First-principles data

Q: What does PBEsol give for the (11-20) surface of Au-Cu-Sn compound AuCu2Sn3 (space group R-3) (3.6 Å film)?
A: The N(E) within ~0.2 eV of E_F is 0.634 states/eV per atom.

Task: estimate the HSE06 result for Sb substituting for Zn in Ba2ZnO2Cl2 (space group C2/m) (1 in 6).
Answer: substitutional energy 2.53 eV